We ran PW6B95-D3(BJ)//ωB97X-D3(BJ) on the gas-phase formation of MoHF5 and SiHCl2F from MoF6 and SiH2Cl2 via ligand exchange (remark: not checked against measurements) and found that its reaction enthalpy at 298 K is -28.7 kJ/mol. We ran a mean-field microkinetic model on r2SCAN+rVV10//rev-vdW-DF2 (worse than guessing on published processes) on thermal ALD of Ni2Si on Ni-terminated δ-Ni2Si(100) (axes b < a < c) from Ni(dmap)2, then SiCl4, then H2 (doses: 10 Pa for 2 s then 100 Pa for 10 s then 100 Pa for 10 s, with 5 s purges, dmap: 1-dimethylamino-2-propoxide) (remark: this model missed its lab check; growth from the precursor alone may be false; the model has no sink for the precursor's carbon, so any that stays limits growth; self-limited growth, off the film's composition) and found that its net Ni growth per cycle (200 °C) is 3.4 atoms/nm² and its net Si growth per cycle (200 °C) is 0.57 atoms/nm². When a single Ag adatom on Ir(111) (unreacted with the surface) is calculated with DFT (PBEsol) (remark: the same calculation in r2SCAN+rVV10 missed its lab check), the binding energy against the free atom (positive if bound) is 2.86 eV. We ran hybrid DFT (HSE06) on a rhodium substitutional on hafnium (RhHf) in baddeleyite-type HfO2 (total magnetic moment 1 μB for q = 0 and 0 μB for q = -1) and found that its transition level above valence band (0/-1) is 1.80 eV and its transition level below conduction band (0/-1) is 3.92 eV.